compound, case, method, remark, mean lattice thermal conductivity at 600 K by the Boltzmann equation in r2SCAN+U [W/(m K)], lattice thermal conductivity in its worst direction at 600 K by the Boltzmann equation in r2SCAN+U [W/(m K)], ratio of the best direction's lattice thermal conductivity to the worst's at 600 K by the Boltzmann equation in r2SCAN+U
spinel nickel germanate, temperature: 600, Boltzmann equation in r2SCAN+U, without scattering by spins, 16.27, 16.27, 1.00